When Sc$_{5}$Ni$_{6}$Al (space group Immm, #71) is calculated with DFT-r2SCAN, the ρ × λ (worst axis) is 13.3 ×10⁻¹⁶ Ω m².
We ran DFT-r2SCAN on zeta-MnZn$_{13}$ and found that its ρ × λ (worst axis) is 22.0 ×10⁻¹⁶ Ω m².